Computed values

Formula  Symmetry  Method  Static dielectric constant ε0
ZnAl2SiP4  P-42m, #111  r2SCAN+rVV10  10.2
cubic MgZrF6  -  r2SCAN  5.4
GeTeS  I212121, #24  r2SCAN+rVV10  10.7
KMgBO3  C2/m  r2SCAN+rVV10  5.4
KAlF4  Amm2  r2SCAN  5.2
ScHO  I41md, #109  r2SCAN  9.0
CaBr2Cl4  P2/m  r2SCAN  15.5
CsBrO3  R3m, #160  r2SCAN  5.6